Formula	Space group	System	Method	Birefringent walk-off at the best phase-matching orientation for a 1550 nm pump [°]	Δn at 1550 nm	Shortest wavelength generated by phase-matched frequency doubling [nm]
NbTlTeO5	Cc, No. 9	wavelength: 1550	crystal optics for second-harmonic generation (r2SCAN+rVV10's bands, shifted to HSE06's gap)	3.1	0.139	387